First-principles data

Al1 Ga2 P3 (C222) was studied in DFT-r2SCAN, where its K0 equals 89 GPa. Within DFT-r2SCAN, As1 Fe1 Nb1 (P6̄2m) (remark: not the ground state; doubtful: it relaxed to a cell whose proportions differ from the given one's by over 8%) is found to have a K0 of 185 GPa. Be1 Cu2 Ge1 S4 (I4̄) was studied in PET-OMat-S (machine-learned potential), where its K0 equals 81 GPa. Cd3 S3 Te4 Zn4 (R3m) was studied in PET-OMat-S (machine-learned potential), where its K0 equals 44 GPa. Ti4CuNi (P4/mmm) was studied in DFT-HSE06, where its K0 equals 142 GPa. Within PET-OMat-S (machine-learned potential), Ga2 S1 Sn4 (C2/m) is found to have a K0 of 39 GPa. Within PET-OMat-S (machine-learned potential), Cd2 Pd3 Sc1 (P4/mmm) is found to have a K0 of 108 GPa. Ge3 Nb4 (I4/mmm) was studied in PET-OMat-S (machine-learned potential), where its K0 equals 154 GPa. Tl₂S (thallium(I) sulfide) (P3̄m1) was studied in DFT (LDA) (remark: doubtful: it relaxed to a cell whose proportions differ from the given one's by over 8%), where its K0 equals 28 GPa. Ag1 Zn5 (P6̄2m) was studied in DFT-HSE06, where its K0 equals 84 GPa. imiterite (Ag₂HgS₂) (P2₁/c) was studied in PET-OMAD-S (machine-learned potential), where its K0 equals 65 GPa. Within DFT-PBEsol, O1 P1 U1 (P4/nmm) is found to have a K0 of 167 GPa. Within PET-MAD-S 1.6 (machine-learned potential), Ca2LaInSi (I4mm) is found to have a K0 of 50 GPa. Mo1 Pd1 S4 (P2₁/c) was studied in DFT-r2SCAN, where its K0 equals 119 GPa. Ag12 Sn1 Zn3 (P4/mmm) was studied in PET-OMAD-S (machine-learned potential), where its K0 equals 105 GPa. Ba1 Ca1 H1 P1 (P6₃mc) was studied in DFT-r2SCAN, where its K0 equals 35 GPa. La2 O2 Y1 (I4/mmm) was studied in PET-OMat-S (machine-learned potential), where its K0 equals 32 GPa. Al4 Au1 Cu1 Y6 (I4/mmm) (on the lattice of Sc6CuAuAl4) was studied in DFT-r2SCAN, where its K0 equals 142 GPa. Within DFT-PBEsol, Au2HgSiS3Se (Cm) (on the lattice of Ag2HgSiS3Se) is found to have a K0 of 35 GPa. Within SevenNet-0 (machine-learned potential), Cl1 F6 Rb1 (R3̄m) (remark: doubtful: it relaxed to a cell whose proportions differ from the given one's by over 8%) is found to have a K0 of 9 GPa. Within MACE-MPA-0 (machine-learned potential), Ba1 O8 Sr1 Zr3 (Cm) is found to have a K0 of 98 GPa. LuV4Cu3O12 (Im-3) was studied in DFT-PBEsol (remark: doubtful), where its K0 equals 246 GPa. Within SevenNet-l3i5 (machine-learned potential), Nb2 O9 Pb4 (P6₃/m) is found to have a K0 of 81 GPa. Ba2HfNbSe6 (P4/mmm) was studied in MACE-MPA-0 (machine-learned potential), where its K0 equals 60 GPa. Within DFT (LDA), In2 S2 Se1 (R3̄m) is found to have a K0 of 50 GPa. Within SevenNet-0 (machine-learned potential), Ag8 Hf1 (I4/mmm) is found to have a K0 of 93 GPa. Within PET-OMat-S (machine-learned potential), InAlBSb3 (Cc) is found to have a K0 of 53 GPa. Within PET-OMat-S (machine-learned potential), C3 Ta2 Zr2 (C2/m) is found to have a K0 of 194 GPa. Within DFT-r2SCAN, Ag6 Au2 Bi1 (Immm) is found to have a K0 of 96 GPa. C1 Hf2 Mg1 (R3m) was studied in DFT-HSE06, where its K0 equals 104 GPa. Al2 Fe1 Rh1 (P4/mmm) was studied in DFT-r2SCAN, where its K0 equals 200 GPa. MnPd2Co3 (C2/m) was studied in DFT-PBEsol, where its K0 equals 188 GPa.